{"formula": "(101̄0)-oriented CrNi₅ surface", "sg": "P6̄2m", "case": "3.7 Å thick film", "xc": "PBEsol", "E_surf [J/m^2]": 2.84}
{"formula": "Y3Bi2S", "sg": "P-3m1", "case": "(11-20) surface, 8.4 Å film", "xc": "HSE06", "remark": "doubtful: it includes the strain energy of another functional's geometry", "E_surf [J/m^2]": 0.87}
{"formula": "CaMgAuIn", "sg": "Cmc21", "case": "(010) surface, 10.4 Å film", "xc": "r2SCAN", "E_surf [J/m^2]": 0.76}
{"formula": "(101̄0)-oriented ZrCoZn surface", "sg": "P6̄2m", "case": "17.6 Å thick film", "xc": "HSE06", "remark": "doubtful: it includes the strain energy of another functional's geometry", "E_surf [J/m^2]": 1.85}
{"formula": "NiCuAl", "sg": "Cmcm", "case": "(010) surface, 5.9 Å film", "xc": "PBEsol", "E_surf [J/m^2]": 2.09}
{"formula": "(100)-oriented YTiGe surface", "sg": "I4/mmm", "case": "8.0 Å thick film", "xc": "SevenNet-0 (machine-learned potential)", "E_surf [J/m^2]": 1.24}
{"formula": "(010)-oriented Cd₄HgS₄Se surface", "sg": "Imm2", "case": "8.3 Å thick film", "xc": "PBEsol+D3(BJ)", "remark": "doubtful: it includes the strain energy of another functional's geometry", "E_surf [J/m^2]": 0.63}
{"formula": "KAgC2", "sg": "P4/mmm", "case": "(110) surface, 14.9 Å film", "xc": "WC", "remark": "doubtful: it includes the strain energy of another functional's geometry", "E_surf [J/m^2]": 0.14}
{"formula": "(110)-oriented Rh₂CoAl surface", "sg": "Fm3̄m", "case": "4.2 Å thick film", "xc": "rMS-RPBEl", "remark": "doubtful: it includes the strain energy of another functional's geometry", "E_surf [J/m^2]": 2.06}
{"formula": "Ir3Si2", "sg": "P-3m1", "case": "(11-20) surface, 4.0 Å film", "xc": "PET-OMat-S (machine-learned potential)", "E_surf [J/m^2]": 2.17}
{"formula": "(112̄0)-oriented GaAl₃P₃As surface", "sg": "P3m1", "case": "9.7 Å thick film", "xc": "PBEsol", "E_surf [J/m^2]": 0.81}
{"formula": "(110)-oriented Sr₂OTe surface", "sg": "Cmcm", "case": "4.1 Å thick film", "xc": "MS-B86bl", "remark": "doubtful: it includes the strain energy of another functional's geometry", "E_surf [J/m^2]": 0.43}
{"formula": "(010)-oriented Fe₂P₂O₇ surface", "sg": "P2₁/c", "case": "14.7 Å thick film", "xc": "r²SCAN+rVV10", "E_surf [J/m^2]": 0.81}
{"formula": "V3Al", "sg": "Cmmm", "case": "(010) surface, 8.5 Å film", "xc": "HSE06", "remark": "doubtful: it includes the strain energy of another functional's geometry", "E_surf [J/m^2]": 2.01}
{"formula": "NiSeS", "sg": "P213", "case": "(001) surface, 8.5 Å film", "xc": "r²SCAN+rVV10", "remark": "doubtful: it includes the strain energy of another functional's geometry", "E_surf [J/m^2]": 0.53}
{"formula": "(0001)-oriented Rh₇Co₂ surface", "sg": "P3̄1m", "case": "12.8 Å thick film", "xc": "HSE06", "remark": "not the ground state; doubtful: it includes the strain energy of another functional's geometry", "E_surf [J/m^2]": 1.44}